Calculated properties

- α-AlF3 (01-12) surface with one additional AlF3 unit on it, ligand transfer F* + TiCl4 → Cl* + TiFCl3, which hands Cl to the added Al atom (originally bonded to 5 F; already with 2 Cl in place of as many F), lateral cell area of 1.92 nm²: HSE06-D3(BJ)//r2SCAN+rVV10 (remark: r2SCAN+rVV10 missed its lab check on barriers; a higher saddle may lie on the way; a lower path may exist; other bonds change too; the barrier may be largely the molecule's release from another site) forward activation barrier starting from the adsorbed reactant 0.82 eV, ΔE_TS (relative to the separated reactants) -0.76 eV, reverse reaction barrier with the products still adsorbed 0.45 eV
- the gas-phase oxidative addition Ir(Me-amd)(CO)2 + H2O → IrH(Me-amd)(OH)(CO)2, Me-amd: N,N'-dimethylacetamidinate: transition-state theory with Eckart tunneling on ωB97M-V//ωB97X-D3(BJ) (remark: this method missed its lab check on rates; may be far slower at low pressure) decadic logarithm of the fraction of reactive collisions in the infinite-pressure limit at 100 °C -26.0, decadic logarithm of the fraction of reactive collisions in the infinite-pressure limit at 200 °C -21.5, decadic logarithm of the fraction of reactive collisions in the infinite-pressure limit at 300 °C -18.6, decadic logarithm of the fraction of reactive collisions in the infinite-pressure limit at 400 °C -16.4
- reaction [Sc(C5H7O2)(H2O)5]²⁺ ⇌ [Sc(C5H7O2)(OH)(H2O)3]⁺ + H2O + H⁺ in aqueous solution, ligand, in any protonation state: acetylacetonate: r2SCAN-D4/SMD//B3LYP-D4 with 12 explicit outer waters (remark: the same calculation in ωB97M-V/SMD missed its lab check; the method's mean absolute error on like measurements is 2.6 log units) pK_a at 25 °C -0.2
- Hf single atom + 2 V_Se2 (adjacent columns) in free-standing 1H-WSe2 monolayer: rev-vdW-DF2 on r2SCAN+rVV10 geometries (remark: not checked against measurements; leaving the opening costs more) out-of-plane migration barrier through the layer from the landing site 1.63 eV
- gaseous Al(MeCp), name: (methylcyclopentadienyl)aluminium: binary-encounter-Bethe (BEB) theory on G0W0 levels//ωB97X-D3(BJ) (remark: not checked against measurements) σ_ion (total, electron impact, 50 eV) 18.1 Å², σ_ion (total, electron impact, 70 eV) 18.5 Å², σ_ion (total, electron impact, 100 eV) 17.5 Å², σ_ion (total, electron impact, 200 eV) 13.4 Å², σ_ion (total, electron impact, 500 eV) 7.66 Å², σ_ion (total, electron impact, 1000 eV) 4.59 Å²
- a shorted capacitor of polar (Pca21) ZrO2 (001) between Mo(110) electrodes, 8 cation planes thick, bcc Mo strained to fit the film, abrupt single-domain model, polarization counted from cubic fluorite, with 1/2 O removed for each outermost cation at its top interface: RPBE on r2SCAN+rVV10 geometries (remark: not checked against measurements) shift in the average of the top and bottom electron barriers on switching the polarization from down to up -0.15 eV, energy per unit area for upward polarization relative to downward 0.12 J/m^2
- germanium interstitial in amorphous Cu50Zr50, relaxed from the largest voids, site-averaged: PBEsol on r2SCAN geometries (remark: the same calculation in r2SCAN missed its lab check; a learned potential made the glass; other atoms move most in some hops; single hops understate the barrier to diffusion) minimum single-hop barrier 0.71 eV
- inward H diffusion at Mo(100), 1.3 × 10¹⁴ H atoms/cm², from the preferred subsurface site in the top 2.15 Å to the preferred site 2.15–4.3 Å deep, tunneling not included: rev-vdW-DF2 + harmonic transition-state theory (remark: this method missed its lab check) log₁₀[k(200 °C)/s⁻¹] 9.3, log₁₀[k(300 °C)/s⁻¹] 10.0, log₁₀[k(400 °C)/s⁻¹] 10.5
- gaseous AuI2, name: gold diiodide: binary-encounter-Bethe (BEB) theory on G0W0 levels//ωB97X-D3(BJ) (remark: not checked against measurements) maximum total electron ionization cross section σ_max 17.3 Å², electron energy at the ionization cross section maximum 60 eV
- rutile O2Ti, nickel-on-titanium substitution (NiTi), spin-polarized, total moment 1 μB at charge state +1 and 0 μB at charge state 0: DD-r2SCAN (remark: one charge is never the lowest (negative U); the spin is unsure; the same atoms are lower as another defect; depends on the cell's size; from an extrapolated curve; such barriers missed their lab check, and real ones can be far lower) non-radiative electron-capture barrier by Marcus theory, starting from charge state +1 0.88 eV
- a 2-atom Zn cluster on bare InP(110), unreacted with the surface: PBEsol (remark: the same calculation in r2SCAN+rVV10 missed its lab check) E(heaped or upright) − E(flat-lying) 0.54 eV
- thermal ALD of TiSi on Si-terminated TiSi(210) (axes b < c < a) from Ti(C6H6)2, then SiHCl3, then H2, doses: 10 Pa for 2 s then 100 Pa for 10 s then 100 Pa for 10 s, with 5 s purges: a mean-field microkinetic model on rev-vdW-DF2 (worse than guessing on published processes) (remark: this model missed its lab check; the model has no sink for the precursor's carbon, so any that stays limits growth; some by-products' volatility is assumed; no growth of TiSi, with solid TiC favoured; that may be false, as this functional puts deposition too far uphill) net growth per cycle (GPC) of Si at 100 °C 0.00 atoms/nm², net growth per cycle (GPC) of Ti at 100 °C 0.00 atoms/nm², net growth per cycle (GPC) of Si at 200 °C 0.00 atoms/nm², net growth per cycle (GPC) of Ti at 200 °C 0.00 atoms/nm²
- the gas-phase protolysis Sn(CH3)4 + HCl → Sn(CH3)3Cl + CH4: ωB97X-D3(BJ) singlet TS entropy relative to isolated reactants (T = 298 K, p = 1 bar) -132.0 J/(mol K), ΔZPVE from the separated reactants to the singlet TS 2.3 kJ mol⁻¹
- Al3Ni2 (space group P-3m1), vacancy-assisted tantalum migration, substitutional on the Ni site, paired with V_Ni: r2SCAN tantalum Bader net charge in the minimum-energy state -0.64 e, magnetic moment of the tantalum atom in the minimum-energy configuration 0 μB, ground-state relaxation volume 7.7 Å³, minimum Ta-Al distance in the ground state 2.60 Å, minimum Ta-Ni distance in the ground state 2.77 Å
- NbAl3 (space group I4/mmm), Co migration by the vacancy mechanism, on Al's site, paired with a vacancy of Al: r2SCAN (remark: not checked against measurements) E_b(solute–vacancy), with E_b > 0 for attraction -0.12 eV
- the reaction Si3H8* → SiH3SiH2SiH2* + H* on Ni-terminated δ-Ni2Si(100) (axes b < a < c) precovered with 5.7 Cl per nm², 1.05 nm² cell: rev-vdW-DF2 silicon-hydrogen distance in the activated complex (bond being broken) 2.08 Å, abs(ν_imag) at the TS, rigid slab 399 cm^-1, Bader charge on the adsorbate in the transition state (net) 0.24 e, ΔZPE‡ (forward) -0.04 eV
- GaN in the flat-layer P6_3/mmc-type hexagonal structure (planarity imposed), with Mg on 37.5% and W on 12.5% of cation sites, fully relaxed Ga24Mg18W6N48 supercell, one special quasi-random structure: r2SCAN+rVV10 (remark: the same calculation in HSE06 missed its lab check; an electronic state is unsure) calculated E_gap (counting any defect levels) 0.18 eV
- cubic CeO2, iridium-on-cerium substitution (IrCe): DD-RSH-CAM (remark: this charge state isn't settled) nearest-neighbour distance d_NN of Ir (neighbour: O), charge -2 1.97 Å, displacement of Ir from the lattice site in charge state -2 1.28 Å, nearest-neighbour distance d_NN of Ir (neighbour: O), charge -3 2.02 Å, displacement of Ir from the lattice site in charge state -3 1.41 Å
- layer of (100)-oriented o-Hf0.5Zr0.5O2 with an amorphous SiO2 underlayer, Zr atom (bonded to 1 H at 2.02 Å and 6 O at 2.15 to 2.33 Å; bonded to the added H; 1.5 Å into the orthorhombic Hf0.5Zr0.5O2 from the interface) at an O vacancy with added H (charge 0; spin moment 1 μB; 0.7 Å into the orthorhombic Hf0.5Zr0.5O2 from the interface) in a stack: r2SCAN ΔSCF on HSE06 geometries (remark: atoms' shifts narrowly missed their lab check; one small model of the interface; the alloy is an ordered stand-in; the mean of any spin-split line) Zr 3d core-level shift from the average line within undefected orthorhombic-phase Hf0.5Zr0.5O2 -1.69 eV
- clean AlN (10-10), neutral Sn atom on Al's site, 1.23 nm² slab cell: rev-vdW-DF2//r2SCAN+rVV10 (remark: r2SCAN+rVV10 missed its lab check; the reference's carrier lies at the surface, so it depends on that one's depth) surface segregation energy referenced to layer 6, negative if favored -2.76 eV, energy change on moving the atom from the sixth layer to the second layer -0.95 eV, 6th-to-3rd-layer segregation energy, negative when segregation is favoured -0.47 eV, energy of the atom in the fourth layer relative to the sixth layer -0.37 eV
- gas-phase ligand-exchange reaction ZrF4 + SiH(CH3)3 → ZrHF3 + SiF(CH3)3: CCSD(T)//ωB97X-D3(BJ) (remark: not checked against measurements; its basis overbinds saddles with such heavy atoms, so the barrier is probably too low) ΔH‡(298 K) relative to separated reactants on the singlet surface 78.4 kJ mol⁻¹
- SiF4 adsorbed on the F-precovered (9.6 nm⁻²), Si-terminated (112) surface of tetragonal WSi2, simulation cell of 1.24 nm² in the surface plane: r2SCAN+rVV10//rev-vdW-DF2 (remark: the same calculation in rev-vdW-DF2 missed its lab check on clean surfaces; the surface itself rearranges; may include a further rebuilding of the surface) E_ad (negative = bound) -0.38 eV, change in E_ads with respect to the pristine surface (positive = less strongly bound) -0.11 eV
- bare (110)-oriented tungsten surface, Cl atom (in Cl3W; bonded to W, and to 2 W of the surface) of the adsorbed product of the step WCl4* → WCl3* + Cl* (earlier: WCl5 dissociates at its bond to Cl), adsorbed at an areal density of 0.88/nm²: r2SCAN+rVV10 (remark: the product may have lower forms) Cl–W bond length 2.55 Å, shortest Cl–W bond length to the surface 2.56 Å, maximum Cl–W bond distance to the substrate 2.65 Å, height above the topmost non-hydrogen atom of the adsorbate-free surface 2.2 Å
- oxygen vacancy near the interface between Al2O3 and In-terminated InP(001), 5.8 Å into the amorphous Al2O3 from interface 1, the upper cation-terminated (001) face of InP against Al2O3, at a site bonded to 3 Al: HISS (remark: one site in one model; a nearby site is lower; a lower state of another sort isn't counted; not converged with the cell's size; a lower structure may be missing; the same calculation in HSE06 missed its lab check) U_eff (q = +1) -0.80 eV